Rb$_{2}$SrPaSe$_{4}$ [P2/m] by r²SCAN+rVV10 shifted to the HSE06 gap -> calculated absorption edge offset above E$_{g}$ 0.35 eV, direct absorption onset at α = 10 μm⁻¹ 4.43 eV, direct contribution to the absorption coefficient at 589 nm 0.00 per μm, ideal solar cell efficiency for a 0.5 μm thick absorber with direct absorption only 7.4 %
K3CeAc2O6 [C2/m] by r²SCAN+U shifted to the HSE06 gap -> calculated absorption edge offset above E$_{g}$ 0.73 eV, direct absorption onset at α = 10 μm⁻¹ 5.92 eV, direct contribution to the absorption coefficient at 589 nm 0.00 per μm, ideal solar cell efficiency for a 0.5 μm thick absorber with direct absorption only 3.9 %
Rb2LaCeTe4 [P2/m] by r²SCAN+rVV10 shifted to the HSE06 gap -> calculated absorption edge offset above E$_{g}$ 1.00 eV, direct absorption onset at α = 10 μm⁻¹ 3.68 eV, direct contribution to the absorption coefficient at 589 nm 0.00 per μm, ideal solar cell efficiency for a 0.5 μm thick absorber with direct absorption only 5.0 %
Rb3Tl3AgCl8 [C2/m] by r²SCAN+rVV10 shifted to the HSE06 gap -> calculated absorption edge offset above E$_{g}$ 0.03 eV, direct absorption onset at α = 10 μm⁻¹ 3.50 eV, direct contribution to the absorption coefficient at 589 nm 2.3 per μm, ideal solar cell efficiency for a 0.5 μm thick absorber with direct absorption only 16.2 %
YMgCrS$_{4}$ [Imma] by r²SCAN shifted to the HSE06 gap -> calculated absorption edge offset above E$_{g}$ 0.24 eV, direct absorption onset at α = 10 μm⁻¹ 2.96 eV, direct contribution to the absorption coefficient at 589 nm 0.00 per μm, ideal solar cell efficiency for a 0.5 μm thick absorber with direct absorption only 9.4 %
SrPbS$_{2}$ [P4/mmm] by r²SCAN+rVV10 shifted to the HSE06 gap -> calculated absorption edge offset above E$_{g}$ 0.18 eV, direct absorption onset at α = 10 μm⁻¹ 2.31 eV, direct contribution to the absorption coefficient at 589 nm 6.0 per μm, ideal solar cell efficiency for a 0.5 μm thick absorber with direct absorption only 27.8 %
ordered Sr$_{0.75}$Ca$_{0.25}$Po [Cmmm] by r²SCAN shifted to the HSE06 gap + SOC -> calculated absorption edge offset above E$_{g}$ 0.63 eV, direct absorption onset at α = 10 μm⁻¹ 2.55 eV, direct contribution to the absorption coefficient at 589 nm 1.8 per μm, ideal solar cell efficiency for a 0.5 μm thick absorber with direct absorption only 15.0 %
HgCd$_{2}$Te$_{3}$ [Cmc2$_{1}$] by r²SCAN+rVV10 shifted to the HSE06 gap -> calculated absorption edge offset above E$_{g}$ 0.05 eV, direct absorption onset at α = 10 μm⁻¹ 2.49 eV, direct contribution to the absorption coefficient at 589 nm 7.0 per μm, ideal solar cell efficiency for a 0.5 μm thick absorber with direct absorption only 30.1 %
Na$_{2}$RhH$_{2}$F$_{8}$ [C2/m] by r²SCAN shifted to the HSE06 gap -> calculated absorption edge offset above E$_{g}$ 0.08 eV, direct absorption onset at α = 10 μm⁻¹ 4.95 eV, direct contribution to the absorption coefficient at 589 nm 0.00 per μm, ideal solar cell efficiency for a 0.5 μm thick absorber with direct absorption only 3.4 %
KMn2O(HPO4)(PO4) [P21/m] by r²SCAN+U shifted to the HSE06 gap -> calculated absorption edge offset above E$_{g}$ 0.46 eV, direct absorption onset at α = 10 μm⁻¹ 3.82 eV, direct contribution to the absorption coefficient at 589 nm 0.00 per μm, ideal solar cell efficiency for a 0.5 μm thick absorber with direct absorption only 6.1 %
Zn$_{3}$Al$_{2}$Te$_{6}$ [R3] by r²SCAN+rVV10 shifted to the HSE06 gap -> calculated absorption edge offset above E$_{g}$ 0.07 eV, direct absorption onset at α = 10 μm⁻¹ 3.22 eV, direct contribution to the absorption coefficient at 589 nm 0.00 per μm, ideal solar cell efficiency for a 0.5 μm thick absorber with direct absorption only 10.4 %
LiSr$_{3}$MoO$_{6}$ [C2/c] by r²SCAN+U shifted to the HSE06 gap -> calculated absorption edge offset above E$_{g}$ 0.27 eV, direct absorption onset at α = 10 μm⁻¹ 3.91 eV, direct contribution to the absorption coefficient at 589 nm 9.1 per μm, ideal solar cell efficiency for a 0.5 μm thick absorber with direct absorption only 14.6 %